Computed values

We ran EAM (force field) on Ta₂PdAl₃ (space group No. 194) (remark: doubtful: it relaxed to a cell whose proportions differ from the given one's by over 8%) and found that its lowest zone-centre optic mode frequency (negative when imaginary) is -64.35 cm^-1.
We ran MACE-MPA-0 (machine-learned potential) on RhNbO₄ (space group No. 13) and found that its lowest zone-centre optic mode frequency (negative when imaginary) is 86.16 cm^-1.
We ran r²SCAN on Cu₂HgSiS₄ (space group No. 121) and found that its lowest zone-centre optic mode frequency (negative when imaginary) is 44.76 cm^-1.
When Mg₃RhCu₂ (space group No. 164) is calculated with PET-OMAD-S (machine-learned potential), the lowest zone-centre optic mode frequency (negative when imaginary) is 88.64 cm^-1.
When Ba₂Au₆AgZn (space group No. 12) is calculated with GGA-PBEsol, the lowest zone-centre optic mode frequency (negative when imaginary) is 24.78 cm^-1.
When Hf4TiN5 (space group I4/m) is calculated with GGA-PBEsol, the lowest zone-centre optic mode frequency (negative when imaginary) is 127.4 cm^-1.
We ran GGA-PBEsol on TaV₄Mo₅ (space group No. 123) and found that its lowest zone-centre optic mode frequency (negative when imaginary) is 44.94 cm^-1.
We ran GGA-PBEsol on SrIrNiZn (space group No. 160) and found that its lowest zone-centre optic mode frequency (negative when imaginary) is 71.01 cm^-1.